transition-state theory on HSE06-D3(BJ)//r²SCAN+rVV10 gives the reaction O-H* + RuO4 → O-RuO3(OH)* at a full inhibitor layer of 1,2,4-triazole (bound by triazole + OH* → C2H2N3* + H2O; 3.4 per nm²), less one molecule per cell, on amorphous SiO2 with 4.1 OH/nm² (1.45 nm² cell, gas at 10 Pa) (remark: not checked against measurements; one patch of a glass that a learned potential made; the slab has a lower form; with estimated vibrations) a log10 of the rate constant of the reaction from the adsorbed state in s⁻¹ (250 °C) of -2.2. transition-state theory on rev-vdW-DF2//r²SCAN+rVV10 predicts that the reaction Zr(NMe2)4 → ZrC8H24N4* (in which the surface's N-Si bond parts; Zr(NMe2)4 = tetrakis(dimethylamido)zirconium) on NH2/NH-terminated amorphous Si3N4 (4.3 NH2/nm², 4.3 NH/nm²) (1.16 nm² cell, gas at 10 Pa) (remark: this method missed its lab check on sticking probabilities; its edge-sharing tetrahedra may be unusually reactive; one patch of a glass that a learned potential made; the slab has a lower form; with estimated vibrations) has a log10 of the rate constant of the reaction from the adsorbed state in s⁻¹ (250 °C) of -1.8.